Calculated properties

r2SCAN-D4//ωB97X-D3(BJ) (ωB97X-V for some structures) run on gas-phase ligand exchange Ru(acac)2(CO)2 + AlH3 → RuH(acac)(CO)2 + AlH2(acac), acac: acetylacetonate (remark: not checked against measurements; one step's saddle wasn't found in DFT) finished: transition-state enthalpy at 298 K (relative to the separated reactants, singlet path, step 1 of 2) = -45.3 kJ/mol
LAK ΔSCF on r2SCAN geometries run on amorphous Ga-Zn oxide (Ga:Zn = 1:1), Zn atom (neighbours O at 1.93, 1.99, 2.01 and 2.05 Å; nearest metal Zn at 3.16 Å; 2.34 Å from the defect) at interstitial H (charge +1; as a hydroxyl; nearest metals Zn at 2.3 Å, Ga at 2.6 Å, Ga at 2.6 Å, Zn at 2.6 Å and Zn at 2.7 Å) (remark: not checked against measurements; a learned potential made the glass; without the cell's charged background, about 0.2 eV higher per unit of positive charge) finished: core-level Zn 2p binding-energy shift (relative to its element's mean in the defect-free film) = 0.73 eV
rev-vdW-DF2 run on CO on Se's site in free-standing monolayer 1T-PtSe2 (remark: such values missed their lab check) finished: transition level above valence band (+1/0) = 0.03 eV, transition level below conduction band (+1/0) = 1.28 eV, transition level relative to the vacuum level (+1/0) = -5.84 eV, transition level above valence band (0/-1) = 1.05 eV, transition level below conduction band (0/-1) = 0.26 eV, transition level relative to the vacuum level (0/-1) = -4.81 eV
TASK on r2SCAN geometries run on S-doped In₂O₃ (Ia-3, 4.17% of O sites substituted, 1.9×10²¹ cm⁻³), regularly spaced neutral dopants, constrained to the pristine r2SCAN cell, no SO coupling (remark: not checked against measurements) finished: number of free carriers per dopant in the host's bands = 0.00
harmonic transition-state theory on r2SCAN+rVV10//rev-vdW-DF2 run on the reaction Ru(hfac)2(CO)2* + O* → Ru(hfac)(CO)2* + CF3C(O)2CHC(CF3)O* on Ru(0001) precovered with 5.0 O per nm², 1.59 nm² cell, hfac: hexafluoroacetylacetonate (remark: the same calculation in rev-vdW-DF2 missed its lab check on clean surfaces' barriers; only an estimate, as no saddle converged; may be too fast, as any rise to the separated fragments isn't counted) finished: log10 of the forward rate constant in s⁻¹ (200 °C, per site at unit coverages) = -13.6, log10 of the forward rate constant in s⁻¹ (300 °C, per site at unit coverages) = -8.8, log10 of the forward rate constant in s⁻¹ (400 °C, per site at unit coverages) = -5.4
HSE06 on r2SCAN geometries run on amorphous In-Ga-Zn-O (In:Ga:Zn = 2:1:2), In atom (bonded to 5 O at 2.09 to 2.25 Å), defect-free, melt-quenched sample 6 (remark: such values missed their lab check, which had only other elements; a learned potential made the glass) finished: quadrupole coupling C_Q of ¹¹⁵In = 168 MHz
r2SCAN molecular dynamics run on bare a-Al₂O₃ surface, one impact of a neutral 15 eV Ar atom, at normal incidence, lateral offsets 0.79 Å from O (0.6 Å down from the top) and 0.88 Å from Al (1.2 Å down from the top), surface at 0 K (remark: not checked against measurements; one trajectory, not a mean; a learned potential made the glass) finished: number of the slab's bonds left broken (between the atoms that remain, after relaxing) = 5, number of new bonds in the slab (between the atoms that remain, after relaxing) = 7
r2SCAN on r2SCAN+rVV10 geometries run on anatase TiO₂(001) hydroxylated to 4.7 terminal OH groups/nm², intact adsorbed 1,3-dimethylimidazol-2-ylidene, surface coverage 0.78 nm⁻² (remark: the real surface's full reconstruction is left out; at best metastable, as a reacted form is lower) finished: shift of the vacuum level by the adsorbate (relative to the adsorbate-free surface) = -1.21 eV
rev-vdW-DF2 run on amorphous SiO₂ with 4.1 OH/nm², band of the O-H stretch of OH bonded to Si (2 modes per cell) at the reacting site before the step O-H* + SiMe3(NC4H8) → O-SiMe2(NC4H8)* + CH4, cell covering 1.5 square nanometres (remark: such values missed their lab check in r2SCAN+rVV10; one small patch, and a learned potential made the glass) finished: harmonic wavenumber (intensity-weighted mean) = 3717 cm-1
PBEsol on r2SCAN geometries run on an extra Ni atom in amorphous GeSe, charge -1, Fermi level at mid-gap, mean over cells' lowest sites (remark: not checked against measurements; a learned potential made the glass) finished: solution energy (against bulk Ni) = -0.29 eV, solution energy (against a free Ni atom) = -5.75 eV
r2SCAN+rVV10 run on free-standing (001) slab of polar orthorhombic (Pca21) HfO₂ with 6 cation layers, polar axis along c, 1×2 supercell (52 Å²) with 2 OH⁻ adsorbed on the positive surface and 2 H⁺ on the negative surface, 2 Dy substituting for Hf and 1 oxygen vacancy, dopants in the outermost cation layer of the positive polar surface (remark: not checked against measurements; includes a lasting rearrangement of the host) finished: mean change on doping in the bond vectors of cation layer 1 (counted from the polarization's positive face) = 0.71 Å, mean change on doping in the bond vectors of cation layer 2 (counted from the polarization's positive face) = 0.26 Å, mean change on doping in the bond vectors of cation layer 3 (counted from the polarization's positive face) = 0.08 Å, mean change on doping in the bond vectors of cation layer 4 (counted from the polarization's positive face) = 0.03 Å, mean change on doping in the bond vectors of cation layer 5 (counted from the polarization's positive face) = 0.01 Å, mean change on doping in the bond vectors of cation layer 6 (counted from the polarization's positive face) = 0.01 Å
rev-vdW-DF2 run on reaction CHCCHCHCHO* + O* → CHCCHCHCO* + OH* on the Pt(111) surface finished: C-H distance in the transition state (breaking bond) = 1.36 Å, H-O distance in the transition state (forming bond) = 1.21 Å, magnitude of the transition state's imaginary frequency (rigid slab) = 1141 cm-1, net Bader charge on the adsorbate in the transition state = -0.58 e, zero-point correction to the forward barrier = -0.17 eV
DFT (r2SCAN) run on silicon (Si) (Fd3̄m), interstitial Na at the 90° Shockley partial, Burgers vector 1/6⟨112⟩, line along ⟨110⟩, glide plane (111), core structure: glide set, with the double-period reconstruction, one defect per 15.4 Å of line finished: distance from Na to its nearest atom (at the core, charge +1) = 2.69 Å, Löwdin charge of Na (at the core, charge +1) = 0.76 e, distance of its best site from the core's centre (charge +1) = 1.9 Å, excess Voronoi volume of its best site in the clean core (charge +1) = 3.4 %
r2SCAN + Kubo-Greenwood on PBEsol geometries run on Ir-Al compound IrAl (Pm3̄m), randomly placed Mg atoms on Al sites, c = 25.0/100 per lattice site, or 50% relative to Al sites only, static ions, directional average (remark: unreliable and perhaps mostly an artifact, as the method gives even the perfect crystal a sizable resistivity; spin-orbit coupling, which is left out, would probably raise it) finished: residual resistivity = 5.8 μΩ cm, residual resistivity per defect concentration = 0.23 μΩ cm per % of sites
hybrid DFT (HSE06) run on zinc-blende InP (F-43m), S on P's site next to a vacancy of P, charge +1, spin 1/2, about C1 symmetry, nucleus: In with 3 P at 2.56 to 2.60 Å and 1 In at 3.22 Å, with the most spin (remark: this charge is never the stable one; the isotropic part lacks core polarization) finished: principal ¹¹⁵In hyperfine value (smallest in size) = 1777 MHz, principal ¹¹⁵In hyperfine value (middle in size) = 1787 MHz, principal ¹¹⁵In hyperfine value (largest in size) = 2045 MHz
binary-encounter-Bethe (BEB) theory on G0W0 levels//ωB97X-D3(BJ) run on gaseous AsH, name: arsenic monohydride (remark: not checked against measurements) finished: total electron-impact ionization cross section at 10 eV = 0.0825 Å², total electron-impact ionization cross section at 12 eV = 0.573 Å², total electron-impact ionization cross section at 15 eV = 1.52 Å², total electron-impact ionization cross section at 20 eV = 2.72 Å², total electron-impact ionization cross section at 30 eV = 4.15 Å², total electron-impact ionization cross section at 50 eV = 4.82 Å²